Computed values

r²SCAN predicts that Bi substituting for Re (next to 4 S and 2 Se) in MoReS3Se in Pmm2 (1 in 4) has a DOS near EF (about ±0.4 eV) of 0.361 states/eV per atom.
vdW-DF2 gives substitutional calcium on the vanadium site in D022 vanadium trialuminide in No. 139 (site fraction 1/9) a DOS near EF (about ±0.4 eV) of 0.362 states/eV per atom.
HSE predicts that a neutral native indium interstitial in Au2AgIn2 in No. 59 (30-atom supercell) has a DOS near EF (about ±0.4 eV) of 0.281 states/eV per atom.
optB86b-vdW gives substitutional bismuth on the tellurium site in ordered PtSe1.5Te0.5 in No. 10 (site fraction 1/4) a DOS near EF (about ±0.4 eV) of 0.295 states/eV per atom.
HSEsol predicts that a neutral zinc vacancy (site 1 of 3) in La2Zn4InGa3 in No. 115 (30-atom supercell) has a DOS near EF (about ±0.4 eV) of 0.284 states/eV per atom.
HSE predicts that a neutral W-on-Ge antisite in W3Ge in Pm-3n (32-atom cell) has a DOS near EF (about ±0.4 eV) of 0.431 states/eV per atom.
r²SCAN gives substitutional silver on the copper site (site 2 of 3) in TiCu3Zn4 in No. 123 (site fraction 1/12) a DOS near EF (about ±0.4 eV) of 0.477 states/eV per atom.
r²SCAN predicts that HfTaSi in P4/mbm has a DOS near EF (about ±0.4 eV) of 0.471 states/eV per atom, a shear modulus (VRH average) of 129.6 GPa, a Young's modulus (Voigt–Reuss–Hill average) of 314.3 GPa, a C11 of 333.3 GPa, a C12 of 121.6 GPa and a C13 of 103.3 GPa.
PBEsol+SOC gives substitutional gadolinium on the titanium site in Cu3Au-type TiPt3 (site fraction 1/8) a DOS near EF (about ±0.4 eV) of 0.499 states/eV per atom, a total magnetization of the cell of 6.965 Bohr magnetons, a maximum atom-resolved spin moment of 6.741 Bohr magnetons and a largest magnitude of the atomic orbital moment μL of 0.028 Bohr magnetons.
OFR2 gives SrPd3Si in No. 12 a DOS near EF (about ±0.4 eV) of 0.403 states/eV per atom.
vdW-DF-cx gives Ge2SbTe2Se in No. 6 a DOS near EF (about ±0.4 eV) of 0.238 states/eV per atom.
r²SCAN gives a neutral barium vacancy in Ba2SrPd9 in No. 12 (36-atom supercell) (remark: doubtful: the average over energy may be far from the value at the Fermi level itself, and can even change the other way) a DOS near EF (about ±0.4 eV) of 0.715 states/eV per atom.
BEEF-vdW gives RhCu4 in No. 87 a DOS near EF (about ±0.4 eV) of 0.586 states/eV per atom.
HISS gives substitutional zinc on the cobalt site in Mn2Fe3Co in No. 156 (site fraction 1/6) a DOS near EF (about ±0.4 eV) of 0.191 states/eV per atom, a spin polarisation near the Fermi level of -12.79 %, a total magnetization of the cell of 103.2 Bohr magnetons and a maximum atom-resolved spin moment of 3.750 Bohr magnetons.
r²SCAN predicts that substitutional cadmium on the zinc site in Zn3Ga5 in No. 166 (site fraction 1/12) has a DOS near EF (about ±0.4 eV) of 0.343 states/eV per atom.
DFT-LDA predicts that Al2Ga2N2PSb in Amm2 has a DOS near EF (about ±0.4 eV) of 0.173 states/eV per atom.